First-principles data

Within DFT-r2SCAN, rhombohedral Mn3Ca2O8 (R-3m, rhombohedral) is found to have an energy of formation of -2.48 eV per atom.

double perovskite MoMnBa2O6 (Fm-3m, cubic) was studied in DFT-HSE06, where its energy of formation equals -2.50 eV per atom.

Within r2SCAN+rVV10, monoclinic Sn8Be8Ag16Te32Cl (Cm, monoclinic) (non-spin-polarized) is found to have an energy of formation of -0.17 eV per atom.

Within DFT-HSE06, monoclinic Li3BN2 is found to have an energy of formation of -0.87 eV per atom. Measurements on Li3BN2 (phase not stated) find a formation enthalpy of -534.5 kJ/mol (298 K, oxide melt solution calorimetry).

Within DFT-r2SCAN, tetragonal AlGa3P4 (I-42m, tetragonal) is found to have an energy of formation of -0.57 eV per atom.

Within r2SCANh, triclinic HgZn8Fe3P8O32 (P-1, triclinic) is found to have an energy of formation of -2.10 eV per atom.

Within DFT-r2SCAN, TaRu (P4/mmm) is found to have an energy of formation of -0.35 eV per atom.

Within DFT-r2SCAN, monoclinic CoNi4Li3O8 (C2/m, monoclinic) is found to have an energy of formation of -1.50 eV per atom.

TlGaTe2 (I4/mcm) was studied in DFT-HSE06, where its energy of formation equals -0.46 eV per atom.

monoclinic Mo2Nb5Ta5 (C2/m, monoclinic) was studied in DFT-r2SCAN, where its energy of formation equals -0.05 eV per atom.

orthorhombic CuPt2Nb (Pmmn, orthorhombic) was studied in DFT-r2SCAN, where its energy of formation equals -0.60 eV per atom.

Within r2SCANh, ZrPdSn (F-43m) is found to have an energy of formation of -0.93 eV per atom.

Within DFT-r2SCAN, cubic Co21Re2B6 (Fm-3m, cubic) is found to have an energy of formation of -0.10 eV per atom.

Within DFT-r2SCAN, monoclinic TaCuO3 (C2/m, monoclinic) is found to have an energy of formation of -2.28 eV per atom.

Within DFT-r2SCAN, cubic SnPr3 (Pm-3m, cubic) is found to have an energy of formation of -0.52 eV per atom.

monoclinic NbAlO4 was studied in DFT-r2SCAN, where its energy of formation equals -3.10 eV per atom.

Within DFT-HSE06, cubic Zn3MgS4 (P-43m, cubic) is found to have an energy of formation of -1.11 eV per atom.

Cu2ZnGeTe4 (I-42m) was studied in r2SCAN+rVV10, where its energy of formation equals -0.20 eV per atom.

trigonal KAg3MnC6N6 (P312, trigonal) was studied in DFT-r2SCAN, where its energy of formation equals 0.13 eV per atom.

SnV2C MAX phase (non-spin-polarized) was studied in DFT-r2SCAN, where its energy of formation equals -0.38 eV per atom.

Within DFT-PBEsol, L21 SnPd2Y is found to have an energy of formation of -0.90 eV per atom.

orthorhombic AlNb3C (Cmcm, orthorhombic) was studied in DFT-PBEsol, where its energy of formation equals -0.48 eV per atom.

Within DFT-r2SCAN, kappa-phase CoW4Hf9 is found to have an energy of formation of -0.11 eV per atom.

Within DFT-r2SCAN, Er2Co3Si5 (C2/c) is found to have an energy of formation of -0.73 eV per atom.

hexagonal ZnMg8N6 (P63/mcm, hexagonal) was studied in DFT-HSE06, where its energy of formation equals -0.65 eV per atom.

Within DFT-r2SCAN, ScMnSi (Pnma) is found to have an energy of formation of -0.68 eV per atom.

BaSb2Se4 (P21/c) was studied in r2SCAN+rVV10, where its energy of formation equals -0.94 eV per atom.

triclinic V7Zn16Bi8SbO48 (P1, triclinic) was studied in DFT-r2SCAN, where its energy of formation equals -1.86 eV per atom.

trigonal Ti5PtBa6O18 (P3m1, trigonal) was studied in DFT-r2SCAN, where its energy of formation equals -3.14 eV per atom.

CeHf7O16 (P1) was studied in DFT-r2SCAN, where its energy of formation equals -3.75 eV per atom.

Within DFT-r2SCAN, Cr3Si-type RhNb3 is found to have an energy of formation of -0.32 eV per atom.

Ca5Cr3O12 (Pnma) was studied in DFT-r2SCAN, where its energy of formation equals -2.76 eV per atom.